GGA-PBEsol run on PtNi7 [P-6m2], +1% uniaxial strain along [11-20] finished: density of electronic states g(E) within roughly 0.2 eV on either side of the Fermi level = 1.905 states/eV per atom, spin polarization P close to the Fermi level = -79.70 %, highest spin moment of any atom = 0.720 μ_B, energy relative to the unstrained structure = 0.962 meV per atom, uniaxial stress (+ tensile, − compressive) = 2.504 GPa